Computed values

Within r²SCAN+rVV10, one CH4 molecule in amorphous SiO2 of low density (at one cell's bottleneck, in a ring of 10 Si and 10 O atoms, centred 2.07 Å from the nearest atom of the undisturbed glass, closest contact H to O 2.31 Å) (remark: not checked against measurements; the glass is a bond-switching model) is found to have an overall permeation barrier along the optimal minimum-energy path (MEP) through the glass, referenced to the isolated gas species of 0.86 eV, a migration barrier from the lowest-energy site to the highest saddle point on the most favorable path through the glass of 1.13 eV and a zero-point energy (ZPE) correction to the energy barrier for permeation of 0.11 eV.
Within rev-vdW-DF2 on r²SCAN+rVV10 geometries, one CO molecule in OSG (SiCOH) with two methyl groups per three Si atoms (modeled as Si27C18O45H54) (closest guest–host pair O···H at 2.39 Å, in one cell's bottleneck centred 1.38 Å from the nearest atom of the glass without the guest) (remark: not checked against measurements; the glass is a bond-switching model; one of the path's saddles is unconfirmed, so the barrier may be too low) is found to have an overall permeation barrier along the optimal minimum-energy path (MEP) through the glass, referenced to the isolated gas species of 0.27 eV and a migration barrier from the lowest-energy site to the highest saddle point on the most favorable path through the glass of 0.52 eV.